Simulation summary

Cl<sub>2</sub> on fluorinated β-Ga<sub>2</sub>O<sub>3</sub>(010) (2.9 terminal F and 8.7 bridging F per nm²), coverage 0.73 per nm², intact by r²SCAN+rVV10 (remark: not checked against measurements; the surface is metastable, as it has a lower form) => adsorption energy (negative if bound) -0.67 eV
H2O adsorbed on fluorinated monoclinic HfO2(001), with 7.6 bridging F per nm², coverage 0.95 per nm², intact by r²SCAN+rVV10 (remark: not checked against measurements; one of several forms of this termination; the surface is metastable, as it has a lower form) => adsorption energy (negative if bound) -1.36 eV
AlF adsorbed on Al/Rh-terminated RhAl(110) by RPBE//rev-vdW-DF2 (remark: the same calculation in rev-vdW-DF2 missed its lab check) => adsorption energy E<sub>ads</sub> (negative = bound) -2.60 eV, ΔE<sub>f</sub> (vs. Al(s), HF(g), H<sub>2</sub>(g)) -2.54 eV
H<sub>2</sub> adsorbed on Ir(111) with a precoverage of 2.9 CH<sub>2</sub>CHCH<sub>2</sub> nm⁻², 1.03 nm² cell by optB88-vdW//rev-vdW-DF2 (remark: the same calculation in rev-vdW-DF2 missed its lab check on clean surfaces) => adsorption energy E<sub>ads</sub> (negative = bound) -0.10 eV, change in adsorption energy relative to the clean surface (positive = weaker binding) -0.04 eV
H adatom on Cl-terminated Ge(100)-(2×1) (one Cl per dimer atom), coverage 0.78 per nm² by ωB97M-V//r²SCAN+rVV10 (remark: not checked against measurements; distant slab atoms move, so it may depend on the cell's size; a bond of the surface opens) => adsorption energy (negative if bound) -1.50 eV, adsorption energy relative to ½ H<sub>2</sub> 0.86 eV
Co(CO)<sub>3</sub>(NO) on partially silylated alpha-cristobalite SiO<sub>2</sub>(101) with 2.4 OSiMe3 and 2.4 OH per nm², coverage 0.61 per nm², intact by ωB97M-V//r²SCAN+rVV10 (remark: not checked against measurements; one of several forms of this termination) => adsorption energy (negative if bound) -0.57 eV
H<sub>2</sub>O on 4H-SiC(000-1) terminated by one H atom per surface C atom, coverage 1.02 per nm², intact by RPBE-D3//r²SCAN+rVV10 (remark: not checked against measurements) => adsorption energy (negative if bound) -0.17 eV
SiH3I adsorbed on Si-terminated ZrSi2(021) (axes c < a < b) by r²SCAN+rVV10//rev-vdW-DF2 (remark: the same calculation in rev-vdW-DF2 missed its lab check) => adsorption energy E<sub>ads</sub> (negative = bound) -0.57 eV, formation energy (gas-phase references: SiH<sub>4</sub>, HI, H<sub>2</sub>) -1.26 eV
BMe3 adsorbed on a free monolayer of MoS2, coverage 0.72 per nm², intact by RPBE-D3//r²SCAN+rVV10 (remark: not checked against measurements) => adsorption energy (negative if bound) -0.40 eV
ZrCp2Me2 adsorbed on hydroxylated α-Al2O3(0001), with 15.3 bridging OH per nm², coverage 0.73 per nm², intact by HSE06-D3//r²SCAN+rVV10 (remark: not checked against measurements) => adsorption energy (negative if bound) -1.04 eV
RuCp2 adsorbed on hydroxylated rutile SnO2(110), with 4.7 terminal OH and 4.7 bridging OH per nm², coverage 0.78 per nm², intact by rev-vdW-DF2//r²SCAN+rVV10 (remark: not checked against measurements; the gap nearly closes, so it's sensitive to the cell and method; depends on the slab's thickness) => adsorption energy (negative if bound) -0.60 eV
RuO<sub>4</sub> on clean α-MoO<sub>3</sub>(010), coverage 0.77 per nm², intact by rev-vdW-DF2//r²SCAN+rVV10 (remark: not checked against measurements) => adsorption energy (negative if bound) -0.23 eV
MoOCl<sub>4</sub> on O-terminated TiN(111), with 1 ML O in the next-layer N sites and 1/3 of the O atoms capped by H, coverage 1.08 per nm², intact by rev-vdW-DF2 (remark: not checked against measurements; an idealized termination; a bond of the surface opens) => adsorption energy (negative if bound) -1.42 eV
atomic F adsorbed on bare Ru(10-10), coverage 1.09 per nm² by rev-vdW-DF2 (remark: the same calculation in r2SCAN+rVV10 missed its lab check) => adsorption energy (negative if bound) -4.54 eV, adsorption energy relative to ½ F<sub>2</sub> -3.36 eV
SiH2(NEt2)2 adsorbed on bare C54-TiSi2(001), coverage 0.64 per nm², intact by rev-vdW-DF2 (remark: not checked against measurements; partly dissociated, with a bond stretched by over 18%; the thin slab distorts; the surface is metastable, as it has a lower form) => adsorption energy (negative if bound) -1.73 eV
EtI adsorbed on Si(100)-(2×1), with one OH and one H on each dimer, and every OH on the same side of the row, coverage 0.85 per nm², intact by ωB97M-V//r²SCAN+rVV10 (remark: not checked against measurements) => adsorption energy (negative if bound) -0.47 eV
CO<sub>2</sub> on O-precovered Mo(110) (6.2 O/nm²), 1.12 nm² cell by r²SCAN+rVV10//rev-vdW-DF2 (remark: the same calculation in rev-vdW-DF2 missed its lab check on clean surfaces) => adsorption energy E<sub>ads</sub> (negative = bound) -1.14 eV, change in adsorption energy relative to the clean surface (positive = weaker binding) 0.64 eV
HCN surface species on a TaSi<sub>2</sub>(10-12) slab with silicon termination by optB88-vdW//rev-vdW-DF2 (remark: the same calculation in rev-vdW-DF2 missed its lab check) => adsorption energy E<sub>ads</sub> (negative = bound) -2.03 eV, formation energy (gas-phase references: CH<sub>4</sub>, NH<sub>3</sub>, H<sub>2</sub>) 1.07 eV
Ta(NMe2)5 adsorbed on bare W(110), coverage 0.88 per nm², intact by rev-vdW-DF2 (remark: the same calculation in r2SCAN+rVV10 missed its lab check; partly dissociated, with a bond stretched by over 18%; at best metastable, as a reacted form is lower in r2SCAN+rVV10) => adsorption energy (negative if bound) -2.12 eV
AlCl₃ adsorbed on fluorinated wurtzite ZnO(0001), with 5.6 bridging F per nm², 0.92 intact molecules per nm² by ωB97M-V//r²SCAN+rVV10 (remark: not checked against measurements; partly dissociated, with a bond stretched by over 18%; the slab has an unscreened polarization field; counts from the monomer, though the vapour can be largely dimers; at best metastable, as a reacted form is lower in r2SCAN+rVV10; a bond of the surface opens) => adsorption energy (negative if bound) -3.62 eV
AlHBr2 adsorbed on Al-terminated Al3Ta(110) by rev-vdW-DF2 (remark: this method missed its lab check) => adsorption energy E<sub>ads</sub> (negative = bound) -2.34 eV, ΔE<sub>f</sub> (vs. Al(s), HBr(g), H<sub>2</sub>(g)) -3.99 eV
SiH2(NEt2)2 adsorbed on bare CoSi2(111), ending in a Si-Co-Si trilayer, coverage 0.91 per nm², intact by rev-vdW-DF2 (remark: not checked against measurements; partly dissociated, with a bond stretched by over 18%; at best metastable, as a reacted form is lower in r2SCAN+rVV10) => adsorption energy (negative if bound) -1.95 eV
AlH<sub>2</sub>Br surface species on an Al<sub>3</sub>Ti(110) slab with aluminum termination by r²SCAN+rVV10//rev-vdW-DF2 (remark: the same calculation in rev-vdW-DF2 missed its lab check) => adsorption energy E<sub>ads</sub> (negative = bound) -2.20 eV, ΔE<sub>f</sub> (vs. Al(s), HBr(g), H<sub>2</sub>(g)) -2.30 eV
SiBrCl3 adsorbed on Si-terminated TiSi(210) (axes b < c < a) by r²SCAN+rVV10//rev-vdW-DF2 (remark: the same calculation in rev-vdW-DF2 missed its lab check) => adsorption energy E<sub>ads</sub> (negative = bound) -0.67 eV, formation energy relative to HCl(g), SiH<sub>4</sub>(g), HBr(g) and H<sub>2</sub>(g) -3.94 eV
InCp adsorbed on hydroxylated bixbyite In2O3(111), with 3.4 bridging OH per nm², coverage 0.56 per nm², intact by RPBE-D3//r²SCAN+rVV10 (remark: not checked against measurements) => adsorption energy (negative if bound) -0.76 eV
GaMe3 adsorbed on chlorinated rutile TiO2(110), with 2.6 terminal Cl and 2.6 bridging Cl per nm², coverage 0.87 per nm², intact by RPBE-D3//r²SCAN+rVV10 (remark: not checked against measurements; depends on the slab's thickness; at best metastable, as a reacted form is lower in r2SCAN+rVV10) => adsorption energy (negative if bound) -0.74 eV
SiBr<sub>2</sub>I<sub>2</sub> on Si-terminated tetragonal MoSi<sub>2</sub>(112) by rev-vdW-DF2 (remark: this method missed its lab check; an adsorbate has partly split) => adsorption energy E<sub>ads</sub> (negative = bound) -1.85 eV, formation energy relative to HBr(g), SiH<sub>4</sub>(g), HI(g) and H<sub>2</sub>(g) -4.67 eV
atomic O adsorbed on β-Si3N4(0001) with 6.0 Si-H and 6.0 NH per nm², coverage 0.67 per nm² by HSE06-D3//r²SCAN+rVV10 (remark: not checked against measurements; at best metastable, as a reacted form is lower in r2SCAN+rVV10; a bond of the surface opens) => adsorption energy (negative if bound) -2.44 eV, adsorption energy relative to ½ O<sub>2</sub> 0.27 eV
Al(CH3CH(CH2)CH3)2(CH3) adsorbed on Al-terminated γ-TiAl(110) by rev-vdW-DF2 (remark: this method missed its lab check) => adsorption energy E<sub>ads</sub> (negative = bound) -1.21 eV, ΔE<sub>f</sub> (vs. Al(s), CH<sub>4</sub>(g), H<sub>2</sub>(g)) 4.67 eV
N2O adsorbed on bare Ta(110), coverage 0.81 per nm², intact by vdW-DF2 (remark: the same calculation in r2SCAN+rVV10 missed its lab check; at best metastable, as a reacted form is lower in r2SCAN+rVV10) => adsorption energy (negative if bound) -2.83 eV
HBr adsorbed on Si0.5Ge0.5(100)-(2×1), with one H on each dimer atom, coverage 0.82 per nm², intact by HSE06-D3//r²SCAN+rVV10 (remark: not checked against measurements; one random arrangement of the alloy) => adsorption energy (negative if bound) -0.29 eV
H<sub>2</sub>O adsorbed on the hydroxylated bixbyite Y<sub>2</sub>O<sub>3</sub> (111) surface (3.1 bridging OH nm⁻²), coverage 0.52 per nm², intact by r²SCAN+rVV10 (remark: not checked against measurements; at best metastable, as a reacted form is lower in r2SCAN+rVV10; a bond of the surface opens) => adsorption energy (negative if bound) -1.07 eV